Ti$_{2}$GeSi$_{3}$ (#25) was studied in r2SCAN, where its e-ph coupling constant equals 0.575 and its electronic mean free path at T = 300 K equals 5.824 nm. Ag$_{3}$AuInSn (#156) was studied in LDA, where its density of states within about 0.2 eV of the Fermi energy equals 0.356 states/eV per atom. Within r2SCAN, Ba$_{3}$Sr$_{3}$S$_{2}$Se$_{4}$ (#5) (remark: without LO-TO splitting) is found to have an ω$_{max}$(Γ) of 200 cm^-1. YPd2AlGa2 (P-3m1) was studied in LDA, where its density of states within about 0.2 eV of the Fermi energy equals 0.492 states/eV per atom. WAl (#141) was studied in r2SCAN+D3(BJ)-ATM (remark: doubtful), where its formation energy per atom equals -0.07 eV per atom. Within PBEsol, Pd$_{2}$Al$_{3}$Sn (#224) is found to have a volume per atom of 18.2 Å3/atom. Within PBEsol, NaLiMgTe2 (P3m1) is found to have a compression modulus of 25 GPa. NaSrP (R-3m) was studied in SOGGA, where its volume per atom equals 29.0 Å3/atom. SrMn2F6 (P-31m) was studied in HSE06, where its computed band gap equals 4.65 eV. Within HSE06, Ca2Mg2SiGe (Pmc21) (remark: doubtful: the gap is so narrow that the bands may be inverted) is found to have a conduction-band effective mass of 0.45 m_0. Within LDA, TiPt2S2Se4 (P3m1) (remark: doubtful: it relaxed to a cell whose proportions differ from the given one's by over 8%) is found to have a volume per atom of 19.1 Å3/atom. HfNb2Pt (P42/mmc) was studied in LDA, where its density of states within about 0.2 eV of the Fermi energy equals 0.716 states/eV per atom. Ba$_{4}$PTe$_{2}$I (#139) was studied in TPSS, where its hole effective mass m$_{h}$* harmonically averaged over directions equals 0.617 m_0. Within EAM (force field), Au5Ag (Cmmm) is found to have a lowest q = 0 optical phonon frequency ν$_{opt}$ (minus sign if imaginary) of 71.21 cm^-1. Within HSE06, NiCuTe (F-43m) (-3% biaxial strain in the (001) plane) is found to have a computed band gap of 0.00 eV. MgVO$_{3}$ (#63) (biaxial ε$_{∥}$ = +0.8%, (100) plane) was studied in PET-OMat-S (machine-learned potential) (remark: without LO-TO splitting), where its ω$_{max}$(Γ) equals 937 cm^-1. Within r2SCAN, Zr$_{2}$N$_{2}$Te (#194) (biaxial ε$_{∥}$ = -2%, (0001) plane) is found to have a computed band gap of 0.00 eV. Within SevenNet-l3i5 (machine-learned potential), strontium hexafluoroplumbate (#148) (remark: without LO-TO splitting) is found to have an ω$_{max}$(Γ) of 493 cm^-1. Within HSE06, Lu2S2Te (Immm) (on the lattice of Sc2S2Te) is found to have a computed band gap of 1.81 eV. Experiment gives Si0.75Ge0.25 (alloy, amorphous) a thermal conductivity of 0.76 W/(m K) (298 K, sputtered film, out-of-plane) and a thermal conductivity of 0.76 W/(m K) (298 K, cross-plane, sputtered film). GeSi$_{3}$ (#115) (at a pressure of 0.5 GPa) was studied in PBEsol, where its lowest q = 0 optical phonon frequency ν$_{opt}$ (minus sign if imaginary) equals 114.4 cm^-1, its mean κ$_{lat}$ (T = 300 K) equals 72.62 W/m-K, its lattice thermal conductivity perpendicular to the c axis at 300 K equals 76.30 W/m-K and its κ$_{l}$,avg (300 K, no isotope scattering) equals 79.99 W/m-K. Nb$_{3}$MoW$_{2}$Ru$_{3}$Ni$_{3}$ (#2) was studied in PBEsol, where its density of states within about 0.4 eV of the Fermi energy equals 0.761 states/eV per atom, its G$_{H}$ equals 100.3 GPa, its Young's modulus (Voigt–Reuss–Hill average) equals 267.2 GPa, its largest normal-mode wavenumber at the simulation cell's Brillouin-zone center equals 260.5 cm^-1, its NbMoRuNi–NbWRuNi mixing energy (Pmmm endmembers as reference) equals -0.896 meV per atom and its Poisson's ratio from the Hill-averaged bulk and shear moduli equals 0.332. Within HSE06, ZrAg$_{2}$In (#10) is found to have a volume per atom of 20.3 Å3/atom. When Ga0.75In0.25Sb (alloy, F-43m) is measured, the band gap is 0.5 eV (polycrystal, 300 K, electrical and optical). InGa$_{3}$Sb$_{4}$ (#215) was studied in GW (G0W0 from HSE06), where its computed E$_{g}$^dir equals 0.654 eV. CaGa2SiN4 (I-42m) was studied in r2SCAN+D3(BJ), where its volume per atom equals 11.5 Å3/atom.